Within DFT (r2SCAN), monoclinic Y6Si2AsS3 in C2/m is found to have an EFG tensor eigenvalue V_zz for Si of -0.13 ×10²¹ V/m², a Si-site field-gradient asymmetry parameter of 0.83, an EFG tensor eigenvalue V_zz for As of 1.89 ×10²¹ V/m², an As-site field-gradient asymmetry parameter of 0.26, a size of the As NMR quadrupolar coupling C_Q of 14.2 MHz and a highest nuclear quadrupole resonance frequency of arsenic of 7.17 MHz.
trigonal VMnAs2 in P-3m1 was studied in DFT (r2SCAN), where its EFG tensor eigenvalue V_zz for V equals -2.76 ×10²¹ V/m², its V-site field-gradient asymmetry parameter equals 0.00, its size of the V NMR quadrupolar coupling C_Q equals 3.46 MHz, its highest nuclear quadrupole resonance frequency of vanadium equals 0.742 MHz, its EFG tensor eigenvalue V_zz for Mn equals -3.37 ×10²¹ V/m² and its Mn-site field-gradient asymmetry parameter equals 0.00.
Within DFT (r2SCAN), CaMg3Ga4 in P4/mmm is found to have an EFG tensor eigenvalue V_zz for Ca of -0.95 ×10²¹ V/m², a Ca-site field-gradient asymmetry parameter of 0.00, a size of the Ca NMR quadrupolar coupling C_Q of 0.934 MHz, a highest nuclear quadrupole resonance frequency of calcium of 0.200 MHz, an EFG tensor eigenvalue V_zz for Ga of 1.53 ×10²¹ V/m² and a Ga-site field-gradient asymmetry parameter of 0.80.
Within DFT (r2SCAN), trigonal YMg2Ga3 in P-3m1 is found to have an EFG tensor eigenvalue V_zz for Y of -1.86 ×10²¹ V/m², an Y-site field-gradient asymmetry parameter of 0.00, an EFG tensor eigenvalue V_zz for Mg of 0.75 ×10²¹ V/m², a Mg-site field-gradient asymmetry parameter of 0.00, a size of the Mg NMR quadrupolar coupling C_Q of 3.59 MHz and a highest nuclear quadrupole resonance frequency of magnesium of 1.08 MHz.